Computed values

Calculations on SrNiGe3 (strontium nickel germanide) (I4mm, No. 107) with r2SCAN-L yield a density of states within about 0.2 eV of the Fermi level of 0.362 states/eV per atom.

With OFR2, we obtain for the Co-Sn compound Co7Sn (Fm-3m, No. 225) a density of states within about 0.2 eV of the Fermi level of 0.995 states/eV per atom, a spin polarisation near the Fermi level of -65.46 % and a largest spin moment on one atom of 1.792 μB.